According to r2SCAN meta-GGA, yttrium copper sulfide (Y2CuS4) in P2_1/c, No. 14 has an average Y Bader charge of 2.02 e, an average Cu Bader charge of 0.47 e and an average S Bader charge of -1.13 e. According to r2SCAN meta-GGA, Sr3Mg2Zn9 in Immm has an average Sr Bader charge of 1.30 e, an average Mg Bader charge of 1.42 e and an average Zn Bader charge of -0.75 e. At the r2SCAN meta-GGA level, Ca2Rh3Bi4 intermetallic in Fmmm, No. 69 shows an average Ca Bader charge of 1.42 e, an average Rh Bader charge of -0.71 e and an average Bi Bader charge of -0.18 e. According to r2SCAN meta-GGA, Ca2Cu7Zn intermetallic in P-4m2, No. 115 has an average Ca Bader charge of 1.42 e, an average Cu Bader charge of -0.40 e and an average Zn Bader charge of -0.04 e. At the r2SCAN+rVV10 level, C12H24AgI3S6 in C2/m shows an average Ag Bader charge of 0.45 e, an average C Bader charge of -0.10 e, an average H Bader charge of 0.06 e, an average S Bader charge of 0.00 e and an average I Bader charge of -0.24 e. At the r2SCAN meta-GGA level, silver gold germanide (Ag3Au4Ge) in I4/mmm, No. 139 shows an average Ag Bader charge of 0.23 e, an average Au Bader charge of -0.27 e and an average Ge Bader charge of 0.39 e. At the r2SCAN+rVV10 level, Cu2HgSiTe2Se2 in Fmm2 shows an average Cu Bader charge of 0.32 e, an average Hg Bader charge of 0.27 e, an average Si Bader charge of 1.46 e, an average Te Bader charge of -0.34 e and an average Se Bader charge of -0.85 e. At the r2SCAN meta-GGA level, CaPt2Zn4 in P42/mnm shows an average Ca Bader charge of 1.45 e, an average Pt Bader charge of -1.32 e and an average Zn Bader charge of 0.30 e.